Computed values

low-density a-InGaZnO4 model with ρ = 5.24 g·cm⁻³, H atom (neighbours Zn at 1.62 Å (which has 4 O), In at 2.23 Å (4 O); nearest O at 2.76 and 2.97 Å) at an O vacancy holding one H (charge 0; as H on metal; the missing O was bonded to 1 In, 1 Ga and 1 Zn; nearest metals Zn at 1.9 Å, In at 2.3 Å, Ga at 3.2 Å, In at 3.7 Å and In at 3.8 Å)
functional: r²SCAN
remark: not checked against measurements; a learned potential made the glass; it may ionize in a larger cell; this form is never the stable one in HSE06
isotropic hyperfine constant A_iso of ¹H: 27.1 MHz
principal hyperfine parameter Aii of ¹H (smallest in magnitude): 26.6 MHz
principal hyperfine parameter Aii of ¹H (second largest in magnitude): 26.7 MHz
largest-magnitude principal value of the ¹H hyperfine tensor: 27.9 MHz